## tin selenide Sn2Se in P63/mmc
vdW-DF3-opt1 results
energy of formation: -0.17 eV/atom

## strontium cadmium oxide Sr2CdO3 in I4/mmm
SevenNet-l3i5+D3(BJ) (machine-learned potential) results
energy of formation: -2.26 eV/atom

## Pt-Ni compound PtNi5 in P-6m2
revTPSS results
remark: doubtful: it includes the strain energy of another functional's geometry
energy of formation: 0.09 eV/atom

## TiAgCu4 in F-43m
PET-OMAD-S (machine-learned potential) results
energy of formation: -0.08 eV/atom

## LaTiBN in P4/nmm
DFT-LDA results
remark: doubtful
energy of formation: -0.95 eV/atom

## WNbS2Se2 in P-6m2
rVV10 results
energy of formation: -0.79 eV/atom

## Ca2N2S in C2/c
PET-MAD-S 1.6 (machine-learned potential) results
energy of formation: -1.31 eV/atom

## lithium barium calcium phosphide Li2BaCaP2 in P-3m1
DFT-LDA results
energy of formation: -1.06 eV/atom

## niobium zirconium titanium nitride Nb2ZrTiN4 in P3m1
DFT (PBEsol) results
energy of formation: -1.56 eV/atom

## Cu2CdSnSe3S in Cm
MS-PBEl results
remark: doubtful: it includes the strain energy of another functional's geometry
energy of formation: -0.31 eV/atom

## W-Mo-Re compound WMo2Re in P4/mmm
SCAN results
remark: doubtful: it includes the strain energy of another functional's geometry
energy of formation: 0.02 eV/atom

## hafnium nickel silicide Hf4NiSi in I422
optB88-vdW results
energy of formation: -0.48 eV/atom

## indium aluminum sulfide InAl2S3 in C2/m
PET-OMat-S+D3(BJ) (machine-learned potential) results
energy of formation: -0.78 eV/atom

## Pb3Hg2SSe4 in R3m
DFT (r2SCAN) results
energy of formation: -0.37 eV/atom

## LiNbIrTl in F-43m
BEEF-vdW results
energy of formation: -0.10 eV/atom

## Ca8N2P2TeSe in Amm2
DFT (r2SCAN) results
energy of formation: -1.47 eV/atom

## HfZrTiTe3S3 in P1
r2SCAN+D3(BJ) results
energy of formation: -1.34 eV/atom

## V2PtS4Se2 in P3m1
r2SCAN+D3(BJ) results
energy of formation: -0.80 eV/atom

## YScO3 in R3c
SCAN+rVV10 results
energy of formation: -3.97 eV/atom

## LaSiGe in P6/mmm
BLYP results
remark: doubtful: it includes the strain energy of another functional's geometry
energy of formation: -0.45 eV/atom

## ordered ZnS0.5Se0.5 in Cm
optB86b-vdW results
remark: doubtful: it includes the strain energy of another functional's geometry
energy of formation: -0.78 eV/atom

## nickel lead fluoride NiPbF6 in R-3
hybrid DFT (HSE06) results
energy of formation: -2.15 eV/atom

## W4V2CN5 in P3m1
mBEEF results
remark: doubtful: it includes the strain energy of another functional's geometry
energy of formation: -0.29 eV/atom

## ordered MgS0.6Se0.4 in Cm
MACE-MPA-0 (machine-learned potential) results
energy of formation: -1.35 eV/atom